First-principles data

* Ta₄BeB₇ [P6̄m2, No. 187]: a learned potential height above the crystal of the lowest other structure that a search finds, as a learned potential alone relaxes both -1 meV per atom
* BaAl₂TiO₆ [P1, No. 1]: a learned potential height above the crystal of the lowest other structure that a search finds, as a learned potential alone relaxes both -68 meV per atom